When Al-site In in Al<sub>2</sub>Te<sub>4</sub>Zn in P-42m (on 1 of 8 sublattice sites) is calculated with vdW-DF2, the computed widest gap near the Fermi level is 0.933 eV and the computed gap between filled and empty levels is 0.933 eV. We ran DFT (r2SCAN) on Sn-site Bi in stannite CdCu<sub>2</sub>S<sub>4</sub>Sn (on 1 of 4 sublattice sites) and found that its computed widest gap near the Fermi level is 0.484 eV and its computed gap between filled and empty levels is 0.000 eV. Measurements on undoped CdCu2S4Sn (stannite, I-42m) find a band gap of 1.24 eV (300 K, direct, average or recommended value). We ran HISS on AlGe<sub>2</sub>MgY(11-20) surface in P3m1 (t<sub>film</sub> = 6.4 Å) (remark: doubtful: it includes the strain energy of another functional's geometry) and found that its surface energy is 1.20 J/m². We ran PET-OMat-S (machine-learned potential) on Bi<sub>2</sub>Br<sub>2</sub>MgMnS<sub>4</sub> in C2/m (remark: not the ground state) and found that its volume is 24.3 Å³ per atom. We ran DFT-PBEsol on ordered Al<sub>0.5</sub>In<sub>0.5</sub>S in Pmn2<sub>1</sub> and found that its electron effective mass is 0.36 electron masses. When ordered Ta<sub>0.25</sub>Nb<sub>0.75</sub>Co<sub>2</sub> in Imm2 is calculated with DFT-PBEsol, the density of states within about 0.4 eV of the Fermi level is 1.459 states/eV per atom, the spin polarisation near the Fermi level is -4.48 %, the largest spin moment on one atom is 0.350 μB and the energy of mixing from TaCo2 and NbCo2 in the P63/mmc structure is 0.086 meV/atom. When FeS<sub>2</sub>Tl(100) surface in C2/m (t<sub>film</sub> = 5.0 Å) is calculated with PBEsol+DMFT, the largest lasting moment of a d shell in the paramagnet is 1.466 μB and the largest instantaneous moment of a d shell is 2.236 μB. We ran DFT-PBEsol on Sr5Ag2In in Fmmm and found that its density of states within about 0.4 eV of the Fermi level is 0.807 states/eV per atom. When AgBr<sub>2</sub>Cs(100) surface in P4/nmm (t<sub>film</sub> = 10.4 Å) is calculated with DFT-PBEsol, the ionization energy is 5.36 eV. When Cu-site Hf in chalcopyrite AlCuTe<sub>2</sub> (on 1 of 10 sublattice sites) is calculated with HSE12s, the net spin moment of the cell is 3 μB and the largest spin moment on one atom is 1.198 μB. We ran vdW-DF3-opt2 on Zn-site Ta in stannite Cu<sub>2</sub>GeSe<sub>4</sub>Zn (on 1 of 4 sublattice sites) and found that its computed gap between filled and empty levels is 0.000 eV. We ran DFT (r2SCAN) on CuNi<sub>4</sub>Ta in F-43m and found that its density of states within about 0.4 eV of the Fermi level is 0.678 states/eV per atom. When Al<sub>4</sub>AuCo<sub>4</sub>CuIr<sub>2</sub>Mn<sub>4</sub> in I-42m is calculated with TASK, the magnetic moment is 1.26 μB per atom. When Nb-site Sn in Nb<sub>2</sub>O<sub>5</sub> in P-1 (on 1 of 8 sublattice sites) is calculated with hybrid DFT (HSE06), the substitution energy is 6.29 eV. We ran hybrid DFT (HSE06) on Fe<sub>4</sub>NbRh in F-43m and found that its density of states within about 0.4 eV of the Fermi level is 0.556 states/eV per atom, its spin polarisation near the Fermi level is -48.27 % and its largest spin moment on one atom is 3.171 μB. When Li<sub>2</sub>S<sub>4</sub>SiZn in I-4 is calculated with r²SCAN+D4, the volume is 19.1 Å³ per atom.